DFT results

[SevenNet-l3i5+D3(BJ) (machine-learned potential)] marcasite-type RuAs2 (space group Pnnm), biaxially strained by +2% in the (001) plane: E(ε) − E(0) = 14.86 meV atom⁻¹, mean in-plane stress σ∥ (positive = tensile) = 6.937 GPa
[CHGNet 0.3.0 (machine-learned potential)] InAs, +1.8% shear deformation between [001] and [110]: E(ε) − E(0) = 0.300 meV atom⁻¹, σ_shear = 0.151 GPa